| crystal | symmetry | method | remark | result |
|---|---|---|---|---|
| SrAlGaTe4 (strontium aluminum gallium telluride) | I222 | TASK | doubtful | hole effective mass mh* harmonically averaged over directions 0.345 m₀ |
| Cs3AuCl2 (cesium gold chloride) | I4/mmm | r2SCAN meta-GGA | - | hole effective mass mh* harmonically averaged over directions 0.797 m₀ |
| LaYV2O8 (lanthanum yttrium vanadium oxide) | I-4m2 | DFT (PBEsol) | doubtful | hole effective mass mh* harmonically averaged over directions 1.510 m₀ |
| InAl3SbAs3 | Pm | r2SCAN meta-GGA | - | hole effective mass mh* harmonically averaged over directions 0.253 m₀ |
| Cu2SnSiO6 | Pmm2 | LDA+U | not the ground state | hole effective mass mh* harmonically averaged over directions 1.672 m₀; max. atomic spin moment ms 0.662 μ_B |
| Be5CdTe6 (beryllium cadmium telluride) | P31m | DFT (PBEsol) | - | hole effective mass mh* harmonically averaged over directions 0.332 m₀; Hill-averaged shear modulus GH 33.17 GPa; VRH Young's modulus 83.16 GPa; elastic tensor component C11 103.8 GPa; elastic tensor component C12 36.84 GPa |
| Mg5CdTe3Se3 | Pmm2 | r2SCAN meta-GGA | doubtful: the gap is so narrow that the bands may be inverted | hole effective mass mh* harmonically averaged over directions 0.360 m₀ |
| KRhSSe | R3m | N12 | - | hole effective mass mh* harmonically averaged over directions 1.432 m₀ |
| Cs2NbOF5 | I4mm | HLE17 | doubtful | hole effective mass mh* harmonically averaged over directions 5.862 m₀ |
| Mg3BN3 | P4/mmm | rVV10 | doubtful: the gap is so narrow that the bands may be inverted | hole effective mass mh* harmonically averaged over directions 0.824 m₀ |
| Hf2Ti2N4SO | Amm2 | SCAN | - | hole effective mass mh* harmonically averaged over directions 0.593 m₀ |
| SrPbLaTaO6 | Cm | mBJ | doubtful | hole effective mass mh* harmonically averaged over directions 2.518 m₀ |
| TiSi3C4 | R3m | DFT (PBEsol) | - | hole effective mass mh* harmonically averaged over directions 0.732 m₀; Hill-averaged shear modulus GH 85.13 GPa; VRH Young's modulus 224.3 GPa; elastic tensor component C11 413.6 GPa; elastic tensor component C12 113.9 GPa |
| CaMgH2N2 | Pnnm | DFT (PBEsol) | - | hole effective mass mh* harmonically averaged over directions 0.533 m₀; Hill-averaged shear modulus GH 59.17 GPa; VRH Young's modulus 147.0 GPa; frequency of the highest optical mode at Γ in the computed cell 3157 cm-1; νH 0.242; longitudinal sound velocity vl (polycrystalline) 7.865 km s⁻¹ |
| CaThI6 (calcium thorium iodide) | C2/m | r2SCAN+D3(BJ) | - | hole effective mass mh* harmonically averaged over directions 1.273 m₀ |
| SrAg2GeS3Se | P1 | MS0 | - | hole effective mass mh* harmonically averaged over directions 0.401 m₀ |
| Sr2Si3GeO10 | P-1 | r2SCAN meta-GGA | doubtful | hole effective mass mh* harmonically averaged over directions 2.441 m₀ |
| BaMoO4 (barium molybdenum oxide) | P2_1/m | r2SCAN meta-GGA | - | hole effective mass mh* harmonically averaged over directions 3.079 m₀ |
| MgGa2TeSe3 | P1 | r2SCAN meta-GGA | - | hole effective mass mh* harmonically averaged over directions 0.441 m₀; Hill-averaged shear modulus GH 19.68 GPa; VRH Young's modulus 49.89 GPa; frequency of the highest optical mode at Γ in the computed cell 277.9 cm-1; alloy formation enthalpy from the I-4 parent compounds MgGa2Te4 and MgGa2Se4 10.13 meV per atom; νH 0.267 |
| Pb2CdSTe2 | P-3m1 | DFT (PBEsol) | doubtful: the gap is so narrow that the bands may be inverted | hole effective mass mh* harmonically averaged over directions 0.455 m₀ |
| Hg2Cd3S4Se | R3m | mBEEF | - | hole effective mass mh* harmonically averaged over directions 0.202 m₀ |
| LiSnNO | R3m | SCAN+rVV10 | - | hole effective mass mh* harmonically averaged over directions 0.872 m₀ |
| Cs3RbTl2In2Te4 | Pm | HSE06 hybrid DFT | - | hole effective mass mh* harmonically averaged over directions 0.933 m₀; alloy formation enthalpy from the Pm parent compounds Cs2TlInTe2 and Rb2TlInTe2 -0.988 meV per atom |
| Ba2HfPdO6 (barium hafnium palladium oxide) | Fm-3m | rSCAN | doubtful | hole effective mass mh* harmonically averaged over directions 2.675 m₀ |
| P2Te2S | R-3m | rVV10 | - | hole effective mass mh* harmonically averaged over directions 0.248 m₀; Hill-averaged shear modulus GH 24.72 GPa; VRH Young's modulus 61.46 GPa; elastic tensor component C11 111.0 GPa; elastic tensor component C12 22.64 GPa; elastic tensor component C13 19.75 GPa |
| CdZn4Se2Te3 | R3m | DFT (PBEsol) | - | hole effective mass mh* harmonically averaged over directions 0.176 m₀ |
| Ca3S2Te | P-3m1 | r2SCAN meta-GGA | - | hole effective mass mh* harmonically averaged over directions 0.483 m₀ |
| NaLiCdSiS2Se2 | P1 | DFT (PBEsol) | doubtful | hole effective mass mh* harmonically averaged over directions 1.174 m₀ |
| Pb2Zn2Se3Te | Cm | DFT (PBEsol) | - | hole effective mass mh* harmonically averaged over directions 0.684 m₀ |
| Cd3HgZn2Te6 (cadmium mercury zinc telluride) | Cm | DFT (PBEsol) | - | hole effective mass mh* harmonically averaged over directions 0.119 m₀; Hill-averaged shear modulus GH 16.69 GPa; VRH Young's modulus 44.43 GPa; νH 0.331; longitudinal sound velocity vl (polycrystalline) 3.262 km s⁻¹ |
| Ba2CdH6 (barium cadmium hydride) | P-3m1 | revTPSS | - | hole effective mass mh* harmonically averaged over directions 0.642 m₀ |
| InGaAl2Sb3As | Cm | DFT (PBEsol) | - | hole effective mass mh* harmonically averaged over directions 0.100 m₀; Hill-averaged shear modulus GH 29.02 GPa; VRH Young's modulus 73.83 GPa; νH 0.272; hardness (Vickers, empirical estimate) 4.382 GPa |